- AuCu5Sn4Bi2 in P3m1, Si substituting for Bi (next to 6 Cu), 1 in 6: optPBE-vdW density of states within about 0.4 eV of the Fermi level 0.412 states/eV per atom
- Ir2AuZn3 in Cmmm, neutral Au-on-Ir antisite, 24-atom cell, from the pure elements: DFT (LDA) (remark: doubtful: it includes the strain energy of another functional's geometry) defect formation energy 0.02 eV
- Sc2Cu2Sn in P4/mbm, #127, (100) surface plane, 10.6 Å thick film: r2SCAN+SOC surface energy 1.52 J/m²
- HfTi3CN2 in P1, #1: hybrid DFT (HSE06) density of states within about 0.4 eV of the Fermi level 0.261 states/eV per atom
- InAl4Sb5 in I-4m2, neutral Al interstitial, 30-atom cell, from the pure elements: vdW-DF-C09 (remark: doubtful: it includes the strain energy of another functional's geometry) defect formation energy 2.21 eV
- Ag5Cu4 in R3: DFT (PBEsol) energy of formation 0.11 eV per atom
- huntite-type YbAl3B4O12, neutral B vacancy (VB) (site 1 of 2), 40 atoms/cell: SCAN (remark: 4f moments left out) net spin moment of the cell 3 μB, largest spin moment on one atom 0.791 μB
- Nb2W in I4/mmm, #139, (001) surface plane, 9.7 Å thick film: DFT (r2SCAN) mean distance to the nearest neighbour 2.745 Å, distance between the film's outermost nuclei 7.956 Å, shortest distance between two atoms 2.722 Å